Computed values

| Formula | Case | Functional | Remark | Frozen-atom removal energy (to take neutral F far away with every atom frozen) [eV] |
|---|---|---|---|---|
| initially bare Si(100), with buckled dimers (p(2×2)), then modified (added F: 6.8 per nm²) | recoil ejection of F from the surface, kick along the outward normal to the F atom, which has 1 F-Si bond to the surface and is outermost, 1.18 nm² cell at 0 K | RPBE on r2SCAN geometries | the same calculation in r2SCAN missed its lab check on differences between elements' cohesive energies | 5.50 |